First-principles data

At the r2SCAN level, Sc3Co7Zn2 (space group R-3m) shows an ω_p of 3.30 eV, a root-mean-square Fermi velocity of 2.99 ×10⁵ m/s, a resistivity–mean free path product (ρλ) of 16.1 ×10⁻¹⁶ Ω m², a plasma frequency along the direction where it is lowest of 3.09 eV, a max. plasma freq. of 3.68 eV and a product of bulk resistivity and mean free path (ρ_0λ) along the optimal axis of 15.9 ×10⁻¹⁶ Ω m².